Calculated properties

As measured, BaSe (Fm-3m) has a bulk modulus of 36 GPa (NaCl type, mean cation polyhedral modulus, equals crystal's by symmetry).
Task: estimate the DFT (PBE) result for B1 barium selenide.
Answer: bulk modulus 36 GPa

Q: What does optB88-vdW give for ordered W0.5Mo0.5S2 (P-6m2, No. 187)?
A: The lowest optical phonon at the zone centre (negative if imaginary) is 28.56 cm⁻¹.